Q: What does r2SCAN meta-GGA give for Ca2NiGe2 (C2/m, No. 12)?
A: The minimum Ni–Ge interatomic distance is 2.41 angstrom and the minimum Ca–Ge interatomic distance is 2.99 angstrom.